Formula & Space group & Case & Theory & Remark & Density of states within about 0.4 eV of the Fermi level [states/eV per atom] \\
\hline
Al3 Hf2 Zr2 & P6/mmm & Nb_Zr defect, 1-in-12 replacement & HISS & - & 0.376 \\
PdCoO2 delafossite & - & Cd_Co defect, 1-in-7 replacement & r²SCAN & doubtful & 0.380 \\